Ga3AlN3As [P3m1]
functional: DFT-PBE
mean density of states in a window of roughly ±0.2 eV centred on EF: 0.099 states/eV per atom